Computed values

At the SG4 level, intermetallic TaNbWRu3 [Pm] shows an energy of formation of -0.16 eV per atom.